compound & space group & system & method & remark & surface energy σ [J/m2] \\
\hline
(11-20) Pt2NiSi4 surface & R-3m, no. 166 & 3.8 Å thin film & DFT (r2SCAN) & - & 1.35 \\
LaRhBN & P4/nmm & (001) surface, 14.9 Å film & DFT (r2SCAN) & - & 1.03 \\
(110) Hf2Zr2NbN5 surface & I4mm, no. 107 & 9.0 Å thin film & vdW-DF3-opt1 & doubtful: it includes the strain energy of another functional's geometry & 1.75 \\
(101) Zn2GeTe4 surface & I-42m, no. 121 & 16.0 Å thin film & DFT-PBEsol & - & 0.30 \\
(010) LuWO4 surface & P2/c, no. 13 & 16.4 Å thin film & hybrid DFT (HSE06) & doubtful: it includes the strain energy of another functional's geometry & 0.62 \\
(100) MoCo3 surface & Pmmn, no. 59 & 6.0 Å thin film & r²SCAN+rVV10 & doubtful: it includes the strain energy of another functional's geometry & 2.96 \\
(11-20) MoCoNi surface & P3m1, no. 156 & 5.2 Å thin film & DFT-PBEsol & - & 2.51 \\
(101) Hg2SiS4 surface & I-42m, no. 121 & 10.1 Å thin film & hybrid DFT (HSE06) & - & 0.12 \\
(001) Mg3MoN3 surface & Cmcm, no. 63 & 8.9 Å thin film & DFT (r2SCAN) & - & 1.02 \\
Ti3WNi2 & P4/mmm & (101) surface, 11.7 Å film & DFT (LDA) & doubtful: it includes the strain energy of another functional's geometry & 3.00 \\
(100) BaAg2Al2 surface & P4/nmm, no. 129 & 4.6 Å thin film & WC & doubtful: it includes the strain energy of another functional's geometry & 0.91 \\
(101) MoPt surface & P4/mmm, no. 123 & 9.0 Å thin film & r²SCAN+SOC & - & 2.27 \\